First-principles data

crystal	space group	case	functional	remark	result
YNbO4	P21	-2.4% biaxial strain in the (100) plane	MACE-MPA-0 (machine-learned potential)	-	energy relative to the unstrained cell 12.84 meV/atom; mean in-plane stress, positive in tension -6.817 GPa
AlSb (aluminum antimonide)	Cmcm, No. 63	[010] axis strained uniaxially by +3%	GGA-PBE	doubtful	energy relative to the unstrained cell 1.075 meV/atom